Calculated properties

H2O adsorbed on Rh(211) precovered with hexafluoroacetylacetonate at 1.7 per nm² (1.78 nm² cell, hfac: hexafluoroacetylacetonate) was studied in optB88-vdW//rev-vdW-DF2 (remark: the same calculation in rev-vdW-DF2 missed its lab check on clean surfaces; the layer rearranges into a lower form than its reference; the search may have missed a lower arrangement of the layer; the clean surface's cell may differ in width), where its change in adsorption energy from the clean surface (positive if weaker) equals -0.43 eV. Within r2SCAN+rVV10//rev-vdW-DF2, HCHO* on cod-precovered Ru(0001) (1.3 cod/nm²) (1.59 nm² cell, cod: 1,5-cyclooctadiene) (remark: the same calculation in rev-vdW-DF2 missed its lab check on clean surfaces; the clean surface's cell may differ in width) is found to have a change in adsorption energy from the clean surface (positive if weaker) of -0.04 eV. AlH(CH3)2* on RuAl(100) (Al-terminated) with 13.0 F per nm² pre-adsorbed (simulation cell of 1.07 nm² in the surface plane) was studied in r2SCAN+rVV10//rev-vdW-DF2 (remark: the same calculation in rev-vdW-DF2 missed its lab check on clean surfaces; the surface itself rearranges; it binds differently on the clean surface), where its change in adsorption energy from the clean surface (positive if weaker) equals 0.30 eV. HCO adsorbed on Mo(110) already carrying 1.7 C6H6 adsorbates per square nanometre (simulation cell of 1.75 nm² in the surface plane) was studied in optB88-vdW//rev-vdW-DF2 (remark: the same calculation in rev-vdW-DF2 missed its lab check on clean surfaces; the clean surface's cell may differ in width), where its change in adsorption energy from the clean surface (positive if weaker) equals -0.02 eV.